First-principles data

Q: What does r²SCAN give for In4PO4I (C2/m, #12) (ε_[100] = +3%, uniaxial) (remark: doubtful: the average over energy may be far from the value at the Fermi level itself, and can even change the other way)?
A: The mean density of states in a window of roughly ±0.2 eV centred on EF is 0.294 states/eV per atom.

Task: estimate the SCAN result for SnSb7 (R3m) (+1% uniaxial strain along [11-20]).
Answer: mean density of states in a window of roughly ±0.2 eV centred on EF 0.361 states/eV per atom, strain energy per atom 0.476 meV/atom and uniaxial stress (tension positive) 0.502 GPa